Simulation summary

HSE06 on r2SCAN+rVV10 geometries run on o-ZrO2 (Pca2₁, polar) with 3.12% of O sites vacant and uncompensated, (001) film, 0% biaxial, Zr32O62 cell, coherent reversal (tetragonal pathway) (remark: not checked against measurements) finished: switching barrier E_b = 42.7 meV per formula unit
DFT-r2SCAN run on Al- and Ta-codoped o-Hf0.5Zr0.5O2 (Pca2₁), Al at 6.25% and Ta at 6.25% of the cation sublattice, (001) film, in-plane biaxial strain 0%, a single quasi-random Hf14Zr14Al2Ta2O64 configuration, best (lowest) unconstrained path found for reversing P in 32 f.u. (remark: not checked against measurements) finished: switching barrier E_b = 25.7 meV per formula unit
r2SCAN+rVV10 run on polar orthorhombic (Pca21) ZrO2 with Lu on 6.25% of the cation sites and compensating vacancies on 1.56% of the O sites, (001) film at 0% biaxial strain, one quasi-random Zr30Lu2O63 cell, uniform polarization reversal with oxygen crossing the cation planes, through Pbcm (remark: not checked against measurements) finished: switching barrier E_b = 138.8 meV per formula unit, energy difference between the reversed and initial states at fixed dopant positions = 1.9 meV per formula unit, c-axis spontaneous polarization, half the polarization change on switching = 66.3 μC cm⁻²
DFT (LDA) run on wurtzite AlN with Y on 33.3% of the cation sites, (0001) film at -3% biaxial strain, one quasi-random Al32Y16N48 cell, uniform polarization reversal through the layered hexagonal structure (remark: not checked against measurements) finished: switching barrier E_b = 476.1 meV per formula unit, energy difference between the reversed and initial states at fixed dopant positions = 3.6 meV per formula unit
r2SCAN+rVV10 run on indium- and lanthanum-codoped wurtzite AlN, with 4.17% and 4.17% of cation sites occupied, respectively, no applied stress, one quasirandom Al44In2La2N48 supercell, lowest-energy route found for polarity inversion of 48 f.u., path unconstrained (remark: not checked against measurements) finished: switching barrier E_b = 80.1 meV per formula unit
DFT-PBEsol run on La- and Nb-codoped o-HfO2 (Pca2₁), La at 6.25% and Nb at 6.25% of the cation sublattice, uniform switching through the tetragonal structure, (001) film, ε_biax = -2%, one quasirandom Hf28La2Nb2O64 cell (remark: not checked against measurements) finished: switching barrier E_b = 49.9 meV per formula unit, energy difference between the reversed and initial states at fixed dopant positions = -6.5 meV per formula unit, c-axis spontaneous polarization, half the polarization change on switching = 57.8 μC cm⁻²
DFT-PBEsol run on beryllium- and zirconium-codoped wurtzite GaN, with 25% and 25% of cation sites occupied, respectively, no applied stress, one quasirandom Ga24Be12Zr12N48 supercell, lowest-energy route found for polarity inversion of 48 f.u., path unconstrained (remark: not checked against measurements) finished: switching barrier E_b = 61.7 meV per formula unit
r2SCAN+rVV10 run on ZrO2:(V,N) in the polar Pca2₁ phase, 3.12% cation-site V and 1.56% anion-site N, fully relaxed, one Zr31VO63N SQS, uniform shift-across (SA) switching path through Pbcm, O passing through the cation planes (remark: not checked against measurements) finished: switching barrier E_b = 125.0 meV per formula unit, energy difference between the reversed and initial states at fixed dopant positions = 0.1 meV per formula unit, c-axis spontaneous polarization, half the polarization change on switching = 69.2 μC cm⁻²
DFT-PBEsol run on Zn-doped polar orthorhombic Hf0.5Zr0.5O2 (Pca2₁) with Zn on 3.12% of cation sites and charge-compensating vacancies on 1.56% of O sites, (111) film, in-plane biaxial strain 0%, a single quasi-random Zr16Hf15ZnO63 configuration, best (lowest) unconstrained path found for reversing P in 32 f.u. (remark: not checked against measurements) finished: switching barrier E_b = 37.2 meV per formula unit
HSE06 on r2SCAN+rVV10 geometries run on polar orthorhombic (Pca21) ZrO2 with V on 12.5% of the cation sites and N on 6.25% of the anion sites, stress-free, one quasi-random Zr28V4O60N4 cell, lowest unconstrained path found for polarization reversal in 32 formula units (remark: not checked against measurements; the polar phase is strongly distorted; a more distorted form of the stress-free polar phase is lower; its saddle is one of uniform reversal) finished: switching barrier E_b = 23.0 meV per formula unit
DFT (LDA) run on Sc-doped polar orthorhombic Hf0.5Zr0.5O2 (Pca2₁) with Sc on 12.5% of cation sites and charge-compensating vacancies on 3.12% of O sites, (001) film, +2% biaxial strain, Hf14Zr14Sc4O62 SQS cell, homogeneous polarization switching via Pbcm with O crossing the cation planes (remark: not checked against measurements) finished: switching barrier E_b = 172.4 meV per formula unit, energy difference between the reversed and initial states at fixed dopant positions = 13.4 meV per formula unit, c-axis spontaneous polarization, half the polarization change on switching = 72.6 μC cm⁻²
HSE06 on r2SCAN+rVV10 geometries run on magnesium- and hafnium-codoped wurtzite AlN, with 16.7% and 16.7% of cation sites occupied, respectively, film orientation (0001), biaxial strain +2%, one Al32Mg8Hf8N48 SQS, switching path: uniform, via layered hexagonal (remark: not checked against measurements) finished: switching barrier E_b = 139.9 meV per formula unit